Computed values

crystal, symmetry, functional, net magnetization [Bohr magnetons per atom]
O3PbZr, No. 148, r2SCANh, 0.00